Computed values

BCrMnO4 in Pnma, No. 62; LDA+U; spin-spiral wavenumber q (generalised Bloch theorem): 0 ° per nm